First-principles data

Ni2SSe2 (#166) (at a pressure of 6 GPa) was studied in HSEsol, where its average DOS within approximately ±0.2 eV of the Fermi level equals 0.432 states/eV per atom.
Within r²SCAN, Hf3TiPt6 (#38) (+0.5% (001) biaxial strain) is found to have an average DOS within approximately ±0.2 eV of the Fermi level of 0.471 states/eV per atom, a strain energy Es of 0.910 meV per atom and an average of the two in-plane principal stresses (tension taken as positive) of 1.774 GPa.
Na2HfF6 (#71) was studied in SevenNet-l3i5 (machine-learned potential), where its G_VRH equals 26.86 GPa, its VRH-averaged elastic modulus E equals 68.05 GPa, its Hill-averaged Poisson ratio equals 0.267, its polycrystalline longitudinal elastic wave velocity vl equals 4.161 km s⁻¹, its transverse acoustic velocity vT in polycrystalline form equals 2.346 km s⁻¹ and its θD from the mean sound velocity equals 332.2 K.
Within r²SCAN, Lu6Ga2N (#225) is found to have a density of 10.26 g/cc, a mean NN distance of 2.495 Å, an a-axis length of 9.200 Å and a Lu-site bond distance averaged over the first neighbor shell of 2.279 Å.